1. Pb2PoI2 [R-3m]: r2SCAN+rVV10 quadrupole coupling size (I) 16.1 MHz, highest NQR line (I) 4.84 MHz
2. K2Sc2SnO6 [C2/m]: DFT (r2SCAN) mean electron effective mass 0.59 electron masses
3. Sc2IrSn [P4/mmm, No. 123]: DFT (r2SCAN) (remark: metallic, and in good metals electrons carry most of the heat) electronic thermal conductivity by Wiedemann Franz at 300 K 25 W/(m K), bulk over shear modulus 2.43, longitudinal sound speed 4.33 km/s, transverse sound speed 2.23 km/s, mean sound speed 2.50 km/s, Debye temperature 276 K, minimum lattice thermal conductivity 0.67 W/(m K)
4. MgMn4O4F6 [P1, No. 1]: r2SCAN+U field gradient Vzz (Mg) 1.38 ×10²¹ V/m², field gradient's asymmetry (Mg) 0.26, quadrupole coupling size (Mg) 6.63 MHz, highest NQR line (Mg) 1.96 MHz
5. C12H7Cl4NO2S [P-1]: r2SCAN+rVV10 electrons per atom (filled shells, N 2p) 3.9, band centre from the valence band top (filled shells, N 2p) -5.59 eV, electrons per atom (filled shells, S 3p) 1.5, band centre from the valence band top (filled shells, S 3p) -7.78 eV, electrons per atom (filled shells, Cl 3p) 5.1, band centre from the valence band top (filled shells, Cl 3p) -3.05 eV
6. SmPtAs [P6_3/mmc, No. 194]: DFT (r2SCAN) (remark: metallic, and in good metals electrons carry most of the heat) electronic thermal conductivity by Wiedemann Franz at 300 K 14 W/(m K), bulk over shear modulus 2.34, longitudinal sound speed 4.12 km/s, transverse sound speed 2.15 km/s, mean sound speed 2.41 km/s, Debye temperature 260 K, minimum lattice thermal conductivity 0.62 W/(m K)
7. B2 NdMg: DFT (r2SCAN) shear modulus 23.4 GPa, Young's modulus 58.4 GPa, Poisson ratio 0.25, density 4.74 g/cm³, hydrostatic bulk modulus 38.7 GPa, universal anisotropy index 2.5
8. LiCuNpS3 [Cmcm]: DFT (r2SCAN) band centre from the valence band top (filled shells, S 3p) -2.73 eV
9. LaTiGe3 [P6_3/mmc, No. 194]: DFT (r2SCAN) reflectance (450 nm) 55 %, reflectance (550 nm) 50 %, reflectance (633 nm) 49 %, reflectance (650 nm) 49 %
10. Sc5ZnGa4 [P4/mmm, No. 123]: DFT (r2SCAN) field gradient Vzz (Zn) 2.25 ×10²¹ V/m², field gradient's asymmetry (Zn) 0.00, quadrupole coupling size (Zn) 6.64 MHz, highest NQR line (Zn) 1.99 MHz
11. AgGe2O2(AsO4) [C2/c]: DFT (r2SCAN) mean Bader basin volume (Ag) 16.9 Å³, mean Bader basin volume (Ge) 7.9 Å³, mean Bader basin volume (As) 15.1 Å³, mean Bader basin volume (O) 14.3 Å³
12. LaAu12 [I4/mmm, No. 139]: DFT (r2SCAN) states at Fermi level with spin-orbit coupling 0.31 per eV per atom
13. Sr2PdPt3Ga4 [P-4m2, No. 115]: DFT (r2SCAN) formation energy -0.91 eV per atom
14. TlYV2O8 [I-4m2]: DFT (r2SCAN) calculated band gap 2.10 eV
15. LaScIn2 [Fm-3m, No. 225]: DFT (r2SCAN) unscreened plasma energy of free electrons 3.70 eV, lowest plasmon 12.11 eV, plasmonic quality −ε1/ε2 at 633 nm 0.21, sunlight absorbed by an opaque piece 40 %, daylight through a 10 nm film 22 %, mean interband ε2 from 800 to 2500 nm 36
16. Ta3Mn2Ru [P4/mmm]: DFT (r2SCAN) quadrupole coupling size (Ru) 3.46 MHz, highest NQR line (Ru) 1.04 MHz